First-principles data

aqueous reaction Si(NH₂)₃-NH₂ + F⁻ (Si–N cleavage, SiN_x cluster model), 1 M etchant, 4 more waters treated explicitly, associative channel
functional: PBE0-D3(BJ)/SMD//B3LYP-D4
remark: this method missed its lab check
ΔG(separated reactants → Si-N cleavage TS3) at 25 °C: 47.0 kJ/mol
Gibbs energy ΔG of the post-reactive complex relative to the reactants at infinite separation (25 °C): -16.5 kJ/mol

the aqueous cleavage of the Si-O bond of Si(OSiH3)(OH)2-OSiH3 (a cluster model of SiO2) by H3PO4 with H3O⁺, 3 further explicit waters, etchant at 1 mol/L, its parts already together, associative path
functional: PBE0-D3(BJ)/SMD//B3LYP-D4
remark: this method missed its lab check; in ωB97M-V/SMD it lies below a neighboring minimum, so is no barrier from that side
ΔG(separated reactants → Si-O cleavage TS3) at 25 °C: 72.0 kJ/mol

cleavage of Hf–O in Hf(OH)₃–OZr(OH)₃ by H₂O₂ (aq., O–O intact), doped or mixed HfO₂ cluster model, 3 additional explicit water molecules, 1 M etchant, pathway in which the metal first binds the incoming group
functional: r2SCAN-D4/SMD//B3LYP-D4
remark: this method missed its lab check; in ωB97M-V/SMD it lies below a neighboring minimum, so is no barrier from that side; includes the metal's uptake of water; the metal may hold too few waters; forms with a further bridge, which can be much lower, were left out
G(TS3, H transfer) − G(isolated reactants) at 25 °C: -119.2 kJ/mol

H₂PO₄⁻-assisted reaction Si(OSiH₃)₃-OH + H2O (aq, Si-O cleavage, SiO₂ cluster model), 1 M etchant, 3 more waters treated explicitly, associative channel
functional: LC-ωPBE-D3(BJ)/SMD//B3LYP-D4
remark: this method missed its lab check; in ωB97M-V/SMD it lies below a neighboring minimum, so is no barrier from that side
G(TS3, H transfer) − G(isolated reactants) at 25 °C: 51.0 kJ/mol

neutral Si–N hydrolysis of SiF₃-NHSiH₃ (Si3N4 cluster model) in water, with 1 more explicit water, in pure H2O, adduct-forming associative path
functional: ωB97M-V/SMD//B3LYP-D4
remark: this method missed its lab check; no saddle was found, so a constrained structure stands in for it
ΔG(separated reactants → Si-N cleavage TS3) at 25 °C: -6.4 kJ/mol